According to GGA-PBEsol, Ba-doped rock-salt CaO (2 Ba replacing Ca in 16 formula units) (one quasi-random cell, stress-free, space group Fmmm, pseudocubic axes a ≤ b ≤ c) (remark: the same calculation in PBEsol on the r2SCAN+rVV10 structure missed its lab check) has an a-axis high-frequency permittivity ε∞ of 3.96, an ion-clamped dielectric constant along b of 3.96 and a cc component of the high-frequency dielectric tensor ε∞ of 3.96.

At the LDA level, anatase TiO2 with 2 Zn for Ti and 4 Sb for Ti in 12 formula units (lowest arrangement found, stress-free, space group Cc, the ideal anatase cell's axes a ≤ b) (remark: the same calculation in PBEsol on the r2SCAN+rVV10 structure missed its lab check) shows an a-axis high-frequency permittivity ε∞ of 5.18, an ion-clamped dielectric constant along b of 5.21 and a cc component of the high-frequency dielectric tensor ε∞ of 5.07.

According to GGA-PBEsol, perovskite SrZrO3 with 1 Mg for Sr in 8 formula units (stress-free, space group Pm, pseudocubic axes a ≤ b ≤ c) (remark: the same calculation in PBEsol on the r2SCAN+rVV10 structure missed its lab check) has an a-axis high-frequency permittivity ε∞ of 4.66, an ion-clamped dielectric constant along b of 4.59 and a cc component of the high-frequency dielectric tensor ε∞ of 4.59.

At the LDA level, perovskite-type SrTiO3 in which calcium replaces 6 of the strontium atoms and zirconium replaces 6 of the titanium atoms in 8 formula units (one SQS supercell relaxed to zero stress, P1 symmetry, pseudocubic a ≤ b ≤ c) (remark: the same calculation in PBEsol on the r2SCAN+rVV10 structure missed its lab check) shows an a-axis high-frequency permittivity ε∞ of 4.93, an ion-clamped dielectric constant along b of 4.99 and a cc component of the high-frequency dielectric tensor ε∞ of 4.90.

According to PBEsol on r²SCAN+rVV10 geometries, rutile TiO2 with 1 Sc for Ti and 1 Cl for O in 16 formula units (lowest arrangement found, stress-free, space group Cm, the ideal rutile cell's axes a ≤ b) (remark: this method missed its lab check; the rutile cell can't hold a distortion that may lower it) has an a-axis high-frequency permittivity ε∞ of 6.67, an ion-clamped dielectric constant along b of 6.67 and a cc component of the high-frequency dielectric tensor ε∞ of 8.02.

At the GGA-PBEsol level, anatase TiO2 co-doped with 1 Lu and 1 Ta on Ti sites per 16 formula units (zero-stress geometry in Pm, lowest-energy atomic arrangement found, directions of the perfect anatase cell, taking a ≤ b) (remark: the same calculation in PBEsol on the r2SCAN+rVV10 structure missed its lab check) shows an a-axis high-frequency permittivity ε∞ of 6.48, an ion-clamped dielectric constant along b of 6.47 and a cc component of the high-frequency dielectric tensor ε∞ of 5.90.

At the GGA-PBEsol level, a superlattice of alternating (001) layers of perovskite BaTiO3 and BaSnO3 (2 and 2 cation planes in turn, stress-free, space group Amm2, pseudocubic axes a ≤ b) (remark: the same calculation in PBEsol on the r2SCAN+rVV10 structure missed its lab check; its symmetry isn't settled) shows an a-axis high-frequency permittivity ε∞ of 5.11, an ion-clamped dielectric constant along b of 5.11 and a cc component of the high-frequency dielectric tensor ε∞ of 5.31.

At the PBEsol on r²SCAN+rVV10 geometries level, a (101) superlattice of rutile TiO2 and SnO2 (3 and 1 cation planes in turn, stress-free, space group Pc, the ideal rutile cell's axes) (remark: this method missed its lab check; the rutile cell can't hold a distortion that may lower it) shows an a-axis high-frequency permittivity ε∞ of 6.19, an ion-clamped dielectric constant along b of 6.24 and a cc component of the high-frequency dielectric tensor ε∞ of 7.25.

At the GGA-PBEsol level, perovskite-type KNbO3 (P1 phase, (110) film, biaxial strain of +2%, a ≤ b in pseudocubic notation) (remark: the same calculation in PBEsol on the r2SCAN+rVV10 structure missed its lab check; functionals give different space groups; one mode may be slightly unstable) shows an a-axis high-frequency permittivity ε∞ of 5.48, an ion-clamped dielectric constant along b of 5.40 and a cc component of the high-frequency dielectric tensor ε∞ of 5.02.

At the GGA-PBEsol level, phosphorus-doped TiO2 (anatase) with titanium vacancies (Ti sites per 12 f.u.: 4 substituted, 1 empty) (lowest-energy config. found, stress σ = 0, s.g. P1, ideal anatase axes a ≤ b) (remark: the same calculation in PBEsol on the r2SCAN+rVV10 structure missed its lab check; the anatase cell is partly reconstructed) shows an a-axis high-frequency permittivity ε∞ of 4.79, an ion-clamped dielectric constant along b of 4.77 and a cc component of the high-frequency dielectric tensor ε∞ of 4.54.

According to PBEsol on r²SCAN+rVV10 geometries, rutile TiO2 codoped with 1 B_Ti and 1 F_O per 16 f.u. (space group P1, lowest-energy configuration sampled, fully relaxed at zero pressure, a ≤ b in the parent rutile frame) (remark: this method missed its lab check; the rutile cell can't hold a distortion that may lower it) has an a-axis high-frequency permittivity ε∞ of 6.70, an ion-clamped dielectric constant along b of 6.74 and a cc component of the high-frequency dielectric tensor ε∞ of 7.96.

According to LDA, perovskite-type PbTiO3 (epitaxial (110) film, misfit strain -2%, Pm symmetry, a ≤ b in pseudocubic notation) (remark: the same calculation in PBEsol on the r2SCAN+rVV10 structure missed its lab check; one mode may be slightly unstable) has an a-axis high-frequency permittivity ε∞ of 7.66, an ion-clamped dielectric constant along b of 7.55 and a cc component of the high-frequency dielectric tensor ε∞ of 7.86.